DFT results

At the PBEsol on HSE06 geometries level, a nearest-neighbor F_O–Zn_Al pair in α-Al2O3 (charge +1, spin 1/2, about C1 symmetry, nucleus: O with 3 Al at 1.84 to 1.95 Å and 1 Zn at 1.91 Å, 2.78 Å from the atom with the most spin) shows an isotropic part of the ¹⁷O hyperfine tensor of -4.84 MHz, a ¹⁷O dipolar hyperfine coupling T (A∥ = a_iso + 2T) of -8.49 MHz, a ¹⁷O nuclear quadrupole coupling e²Qq/h of 2.74 MHz and an atomic spin population (Voronoi partitioning) of 0.050 electrons. At the DD-PBE0 on HSE06 geometries level, a nearest-neighbor Ca_Ga–Fe_Ga pair in β-Ga2O3 [C2/m] (charge -1, spin 5/2, on the Ga site with 6 O at a mean 2.00 Å and the Ga site with 6 O at a mean 2.00 Å, about C1 symmetry, nucleus: O with 2 Ga at 1.83 to 1.85 Å and 1 Fe at 1.99 Å, 1.99 Å from the atom with the most spin) shows an isotropic part of the ¹⁷O hyperfine tensor of -15.6 MHz, a ¹⁷O dipolar hyperfine coupling T (A∥ = a_iso + 2T) of -1.92 MHz, a ¹⁷O nuclear quadrupole coupling e²Qq/h of 6.06 MHz and an atomic spin population (Voronoi partitioning) of 0.093 electrons. According to PBEsol on HSE06 geometries, the point defect S_O in rutile SnO2 (charge +1, spin 1/2, about C2v symmetry, nucleus: O with 3 Sn at 2.06 to 2.08 Å, 2.98 Å from the atom with the most spin, mean of 4 alike) (remark: this charge is never the stable one) has an isotropic part of the ¹⁷O hyperfine tensor of -3.94 MHz, a ¹⁷O dipolar hyperfine coupling T (A∥ = a_iso + 2T) of -6.86 MHz, a ¹⁷O nuclear quadrupole coupling e²Qq/h of 5.90 MHz and an atomic spin population (Voronoi partitioning) of 0.044 electrons. At the DD-PBE0 on HSE06 geometries level, F on O's site next to interstitial H in HfSiO4 [I41/amd] (charge +1, spin 1/2, about C1 symmetry, nucleus: O with 1 Si at 1.64 Å, 1 H at 1.82 Å and 2 Hf at 2.14 to 2.29 Å, 1.82 Å from the atom with the most spin) (remark: this charge is never the stable one) shows an isotropic part of the ¹⁷O hyperfine tensor of -58.7 MHz, a ¹⁷O dipolar hyperfine coupling T (A∥ = a_iso + 2T) of -20.7 MHz, a ¹⁷O nuclear quadrupole coupling e²Qq/h of -2.46 MHz and an atomic spin population (Voronoi partitioning) of 0.117 electrons. At the HSE level, a nearest-neighbor Hf_Y–N_O pair in cubic Y2O3 [Ia-3] (charge +1, spin 1/2, on the Y site with 6 O at a mean 2.28 Å, about C1 symmetry, nucleus: O with 1 Hf at 2.17 Å and 3 Y at 2.30 to 2.33 Å, 2.77 Å from the atom with the most spin) shows an isotropic part of the ¹⁷O hyperfine tensor of -9.86 MHz, a ¹⁷O dipolar hyperfine coupling T (A∥ = a_iso + 2T) of -6.57 MHz, a ¹⁷O nuclear quadrupole coupling e²Qq/h of 1.25 MHz, a η of 0.67, an atomic spin population (Voronoi partitioning) of 0.038 electrons and a s-projected spin magnetization within the atom's PAW sphere of 0.001 electrons. According to r2SCAN on HSE06 geometries, a nearest-neighbor Lu_Hf–Ta_Hf pair in monoclinic HfO2 [P2_1/c] (charge +1, spin 1/2, about C1 symmetry, nucleus: O with 3 Hf at 2.06 to 2.16 Å, 2.65 Å from the atom with the most spin) (remark: in a test radical the isotropic part was over 25% off the all-electron value) has an isotropic part of the ¹⁷O hyperfine tensor of -15.4 MHz and a ¹⁷O dipolar hyperfine coupling T (A∥ = a_iso + 2T) of -14.8 MHz. According to PBEsol on HSE06 geometries, Sc on Hf's site next to Y on Hf's site in HfZrO4 [Pc] (polar orthorhombic phase, Hf and Zr in alternate (001) planes, charge -1, spin 1/2, about C1 symmetry, nucleus: O with 1 Hf at 2.08 Å, 1 Sc at 2.19 Å, 1 Zr at 2.22 Å and 1 O at 2.33 Å, 2.33 Å from the atom with the most spin) (remark: this charge is never the stable one) has an isotropic part of the ¹⁷O hyperfine tensor of -34.5 MHz, a ¹⁷O dipolar hyperfine coupling T (A∥ = a_iso + 2T) of -57.6 MHz, a ¹⁷O nuclear quadrupole coupling e²Qq/h of -5.25 MHz and an atomic spin population (Voronoi partitioning) of 0.376 electrons. At the HSE level, a nearest-neighbor Na_Mg–V_O pair in MgO (charge 0, spin 1/2, about C4v symmetry, nucleus: O with 6 Mg at 2.09 to 2.11 Å, 6.33 Å from the atom with the most spin, mean of 4 alike) shows an isotropic part of the ¹⁷O hyperfine tensor of -1.21 MHz, a ¹⁷O dipolar hyperfine coupling T (A∥ = a_iso + 2T) of -0.12 MHz, a ¹⁷O nuclear quadrupole coupling e²Qq/h of 0.09 MHz and an atomic spin population (Voronoi partitioning) of 0.001 electrons.